Computed values

Within SOGGA11, ordered Hf$_{0.25}$Ti$_{0.75}$RhAs [P$\bar{4}$3m] is found to have a bulk modulus of 158 GPa.